Computed values

Within r²SCAN+rVV10, trigonal SnRbCsCl6 (P312, trigonal) is found to have an energy above hull of 122 meV/atom, a cohesive energy of 3.17 eV/atom, a density of 2.72 g/cm³ and a formation energy with spin-orbit coupling of -1.734 eV/atom.
Within r²SCAN, tetragonal RhRu4Sc5 (P4/mmm, tetragonal) is found to have a computed band gap of 0.0 eV.
Within r²SCAN, orthorhombic Al3ZnIr4 (Pmmm, orthorhombic) is found to have a volume of 13 Å³ per atom.
trigonal MoTlCsBr6 (P-31c, trigonal) was studied in r²SCAN+U+rVV10, where its nearest neighbours (Mo–Br) equals 2.61 Å, its nearest neighbours (Tl–Br) equals 2.98 Å and its nearest neighbours (Cs–Br) equals 3.55 Å.